Simulation summary

[r2SCAN with independent particles and HSE06's gap, where absorption reaches 1 per μm] ordered Mg0.2Zn0.8Te [P3m1], gap: HSE06, wavelength: 589, thickness: 500: optical absorption edge taken at α = 1 μm⁻¹ = 2.28 eV
[r2SCAN] Ti8Al4C3O [P-3m1]: theoretical density = 4.14 g/cm³, energy above the convex hull of competing phases = 30 meV/atom, crystal binding energy relative to isolated atoms = 5.83 eV/atom, DOS(E_F) = 0.35 per eV per atom
[r2SCAN] Rb6Si10O23 [Amm2]: total magnetic moment per atom = 0.0 μB per atom
[r2SCAN] Cu2CdSnTeS3(001) surface [Cm]: γ_surf = 0.3 J/m^2
[Boltzmann equation in the hybrid HSE06] cubic pyrochlore Y2Ge2O7: relative coherence contribution to the lattice thermal conductivity at 300 K (BTE, HSE06) = 9.60 %, max-to-min anisotropy ratio of the phonon thermal conductivity at 300 K from HSE06 BTE calculations = 1.00, HSE06 Boltzmann-transport lattice thermal conductivity κ_l along the poorest-conducting direction at 300 K = 6.39 W m⁻¹ K⁻¹, avg. phonon linewidth/frequency (300 K, BTE, HSE06) = 2.46 %, direction-averaged lattice thermal conductivity κ_lat at 300 K from the HSE06 phonon BTE = 6.39 W m⁻¹ K⁻¹, average lattice thermal conductivity at 300 K for a grain size of 20 nm (HSE06) = 2.8 W m⁻¹ K⁻¹
[r2SCAN] FeRh2Se4 [C2/m]: formation energy from the elements = -0.4 eV/atom
[HSE06] high-temperature BaGeO3: calculated direct band gap = 5.55 eV, calculated band gap with SOC = 5.48 eV
[r2SCAN+D4] SbAs [R3m]: bulk elastic modulus = 43 GPa
[r2SCAN] yttrium iron cobalt boride (YFeCo3B) [P6/mmm]: formation energy from the elements = -0.3 eV/atom
[an independent-particle absorption spectrum (r2SCAN+rVV10, shifted to HSE06's gap)] Zr3O3N2 [Cmcm]: calculated absorption onset offset E_onset − E_g = 0.04 eV, Δn at 589 nm = 0.341, n at 589 nm = 2.30
[HSE06] Ga3O3N [R-3m], temperature: 300: lattice thermal conductivity along the c axis at 300 K (BTE, HSE06) = 14.49 W m⁻¹ K⁻¹
[an optimally tuned hybrid (PBE-based)] Li3VO4 [Pmn21]: calculated difference between the minimum direct gap and the fundamental gap with the optimally tuned hybrid functional = 0.07 eV, tuned fraction of short-range exact exchange = 25.9 %, spread of the Wannier function used for tuning = 1.00 Å²
[r2SCAN+rVV10] tin selenide (SnSe2) [P2_1/c]: theoretical density = 4.60 g/cm³, energy above the convex hull of competing phases = 86 meV/atom, crystal binding energy relative to isolated atoms = 3.31 eV/atom; vs experimental value: SnSe2 (P-3m1): cohesive energy = 3.03 eV per atom (heats of formation); SnSe2 (trigonal, P-3m1): density = 6.01 g/cm³
[r2SCAN] intermetallic KNi2Ga9(10-10) surface [P-62m], spin polarization neglected: γ_surf = 0.8 J/m^2
[r2SCAN, with independent particles] intermetallic Mn2Ir [Cmcm]: optical constant k of the film at 365 nm = 3.56, film n at 365 nm = 2.85
[HSE06] Li2BaSiS4 [I-42m]: calculated electronic band gap = 3.7 eV